Simulation summary

amorphous InGaZnO4 of low density (4.75 g/cm³), O atom (bonded to 1 In, 1 Ga and 2 Zn; 3.35 Å from the defect) at an O vacancy (charge 0; the missing O was bonded to 2 In and 1 Zn; nearest metals In at 1.8 Å, Zn at 2.2 Å, In at 2.5 Å, Ga at 3.3 Å and In at 3.6 Å); LAK on r2SCAN geometries (remark: such values missed their lab check; a learned potential made the glass; includes a lasting rearrangement of the glass); electric quadrupole coupling constant C_Q of the O-17 nucleus: 2.09 MHz